Simulation summary

DFT (PBEsol) predicts that antipolar orthorhombic (Pbca) ZrO2 with Ge on 6.25% of the cation sites and uncompensated vacancies on 1.56% of the O sites (stress-free, one quasi-random Zr30Ge2O63 cell) (remark: not checked against measurements) has a shortest axis of the pseudocubic unit cell of 5.020 Å, a b_pc (a_pc ≤ b_pc ≤ c_pc) of 5.075 Å and a longest pseudocubic lattice parameter of 5.237 Å.
DFT (PBEsol) gives ZrO2 + 3.12 at.% Y + 3.12 at.% Ta (cation basis), orthorhombic Pbca, antipolar (unstressed, disorder represented by a single Zr30YTaO64 quasirandom cell) (remark: not checked against measurements) a shortest axis of the pseudocubic unit cell of 5.026 Å, a b_pc (a_pc ≤ b_pc ≤ c_pc) of 5.075 Å and a longest pseudocubic lattice parameter of 5.250 Å.
DFT (r2SCAN) gives Al-doped antipolar orthorhombic Pbca Hf0.5Zr0.5O2 with 6.25% Al on the cation sites and 1.56% charge-compensating O vacancies on the O sites (epitaxial constraint: polar phase (001), biaxial strain -3%, orientation of lowest energy for this phase, 1 SQS, Hf15Zr15Al2O63) (remark: not checked against measurements) a shortest axis of the pseudocubic unit cell of 4.879 Å, a b_pc (a_pc ≤ b_pc ≤ c_pc) of 5.103 Å and a longest pseudocubic lattice parameter of 5.267 Å.
DFT (r2SCAN) gives antipolar orthorhombic (Pbca) Hf0.5Zr0.5O2 with Gd on 3.12% of the cation sites and F on 1.56% of the anion sites (stress-free, one quasi-random Zr16Hf15GdO63F cell) (remark: not checked against measurements) a shortest axis of the pseudocubic unit cell of 5.039 Å, a b_pc (a_pc ≤ b_pc ≤ c_pc) of 5.097 Å and a longest pseudocubic lattice parameter of 5.260 Å.